Simulation summary

- Ca2Pd3AuSb4 [P-4m2]: r2SCAN per-atom electron population of the occupied Pd(4d) states 9.4, occupied Pd 4d band center relative to the Fermi level -3.40 eV, per-atom electron population of the occupied Au(5d) states 9.7, occupied Au 5d band center relative to the Fermi level -5.09 eV, per-atom electron population of the occupied Sb(5s) states 1.7, occupied Sb 5s band center relative to the Fermi level -9.72 eV
- Sr2Ca3Sn4 [P2_1/c, monoclinic]: r2SCAN cell volume per atom 33 Å3/atom
- Rb5PaSe5 [C2/m, monoclinic]: r2SCAN+rVV10 ΔH_f -1.4 eV per atom
- Ca2Pd3As [R-3m, rhombohedral]: r2SCAN average Bader volume of Ca 13.5 Å^3, average Bader volume of Pd 21.5 Å^3, average Bader volume of As 21.1 Å^3